monoclinic hafnium dioxide (P2$_1$/c), Ba$_\text{Hf}$-Ta$_\text{Hf}$ pair, in its lowest form at each charge | HSE06 (remark: the spin is unsure; the pair may not be bound; the supercell may bias an open shell's anisotropy; it may have changed its form; not checked against measurements) | CTL (-2/-3) referenced to the valence band edge, -2% in-plane biaxial strain on (001): 5.641 eV